According to r2SCAN, the tantalum niobium cobalt germanide TaNbCo₂Ge₂ (#115) has a calculated band gap of 1.4 eV.
According to optPBE-vdW, Pb₂SnSeTe₂ (#5) has an atomic volume of 33 Å³/atom.
According to PBEsol, Ca₂SiAl (#63) has an elastic-constant Debye temperature TD of 434.7 K.
At the r2SCAN level, CsIF (#139) shows a hole conductivity effective mass (directional harmonic mean) of 1.524 mₑ.
At the r2SCAN level, the rubidium indium oxide RbInO₂ (#166) shows an electron effective mass m* of 0.30 mₑ.
At the PET-OMAD-S+D3(BJ) (machine-learned potential) level, Al₄P₂AsSb (#25) (1.5 GPa) shows a mean κ_lat (T = 300 K) of 24.67 W/m·K and a Tr(κL)/3 at 300 K with zero isotopic mass variance of 24.93 W/m·K.
At the PBEsol level, wolframite-type scandium orthoniobate (#13) shows a lowest optical phonon frequency at Γ (imaginary shown as negative) of 136.4 cm⁻¹, a mean high-frequency relative permittivity of 5.471 and a long-wavelength index of refraction (isotropic average) of 2.339.
At the HSE06 level, δ-Pd₂Al₃ (4.5 GPa) shows a calculated band gap of 0.0 eV.
At the r2SCAN level, the indium aluminum oxide InAlO₃ (#31) shows an atomic volume of 16 Å³/atom.
At the PBEsol level, KGe₂H₃O₅ (#1) shows an atomic volume of 15 Å³/atom.
At the r2SCAN level, Ca4Zn4SiGe3 (Imm2) shows an atomic volume of 21 Å³/atom.
At the optB88-vdW level, Hg₃Ga₃Sb₂AsTe₃ (#8) (remark: doubtful: it includes the strain energy of another functional's geometry) shows an E_mix (ref. HgGaSbTe and HgGaAsTe, both R3m) of -0.870 meV atom⁻¹.